Calculated properties

MoOF2 adsorbed on Mo(110) precovered with 10.7 O per nm², 1.12 nm² cell | rev-vdW-DF2 (remark: the layer rearranges into a higher form than its reference, and a lower one may exist; an adsorbed state may be short-lived; the layer has a lower arrangement that the search missed) | shortest bond from adsorbate Mo to surface Mo 2.45 Å | shortest bond from adsorbate F to surface Mo 2.21 Å | shortest bond from adsorbate O to surface Mo 2.12 Å | longest Mo-F bond length within the adsorbate 1.99 Å | Mo-O bond length within the adsorbate 1.86 Å